Q: What does HSE12 give for Ga2Ir2Fe2TiZr (space group P-4m2, No. 115)?
A: The calculated E_gap is 1.76 eV.

Q: What does r²SCANh give for HgLi2SiSe3Te (space group P1, No. 1) (ordered, space group P1, 50% unlike pairs)?
A: The calculated E_gap is 1.75 eV.